First-principles data

We ran rev-vdW-DF2 on bond scission in TiBr4* yielding TiBr3* + Br* on Al-terminated Al3Ti(110) after adsorption of an additional 17.1 Al atoms nm⁻² (surface cell area 1.4 nm²) (remark: this method missed its lab check on clean surfaces' barriers; DFT didn't follow the whole path; it binds differently on the clean surface; the clean surface's value is doubtful) and found that its energy of the transition state less that on the clean surface, both relative to the gas is 1.39 eV.

When a B vacancy (V_B) in h-BN [P6_3/mmc, hexagonal] (total spin moment of 1 μB in the 0 charge state and 2 μB in the -1 charge state) is calculated with HISS (remark: may be a broken-symmetry spin state), the mass-weighted displacement ΔQ between the charge states (0/-1) is 0.81 amu^½ Å and the largest displacement of an atom between the charge states (0/-1) is 0.10 Å.

We ran r²SCAN on chlorine-doped TiO2 in the anatase (I41/amd) structure (Cl on 0.781% of O sites, 4.6×10²⁰ Cl atoms per cm³) (periodic array of neutral dopants, undoped r2SCAN lattice, site symmetry m, no SOC) (remark: not checked against measurements; another form is close in energy, and other methods may prefer it) and found that its number of free electrons per dopant is 1.

We ran RPBE//r²SCAN+rVV10 on the etch step (*N)2(*NH)SiF + H2O(g) → (*N)2SiF(OH)···*NH2 (H2O adding across the Si-N back bond (to *NH)) on amorphous Si3N4 surface terminated with 4.3 NH2 and 4.3 NH per nm² (at the reacting Si, whose initial neighbours F, N, N and N sit at 1.61, 1.70, 1.78 and 1.82 Å, lateral cell area 1.16 nm²) (remark: r2SCAN+rVV10 missed its lab check on barriers; its edge-sharing tetrahedra may be unusually reactive; one patch of a glass that a learned potential made; one site of one small amorphous model; other bonds change too; the surface is metastable, as it has a lower form) and found that its reverse barrier is 4.16 eV.